tetragonal TlAlGa4Ni6 [I4/mmm] by r²SCAN => energy of formation -0.25 eV/atom
trigonal PbInS3 [P-31m] by rVV10 => lowest optical phonon at the zone centre (negative if imaginary) 29.59 cm⁻¹
monoclinic VHfCa2Sb4 [P2/m] by GGA-PBEsol => lowest optical phonon at the zone centre (negative if imaginary) 43.85 cm⁻¹
orthorhombic NiRuCoAl [Pmmm] by r²SCAN (remark: doubtful) => lowest optical phonon at the zone centre (negative if imaginary) 151.3 cm⁻¹
rhombohedral Rh3CoO8 [R-3m] by rVV10 => density of states within about 0.4 eV of the Fermi level 0.858 states/eV per atom, spin polarisation near the Fermi level -15.39 %, largest spin moment on one atom 0.567 μB
Rb2Ag2SeTe [P-6m2] by ωB97X => volume 32.8 Å³/atom
orthorhombic LiO8 [F222] by r²SCAN => volume 10.1 Å³/atom
ZrNbVN3 [P-3m1] by r²SCAN => density 7.383 g/cm³, mean distance to the nearest neighbour 2.161 Å, lattice constant a 2.973 Å, lattice constant c 16.29 Å, mean distance from the V site to its 6 nearest neighbours 2.116 Å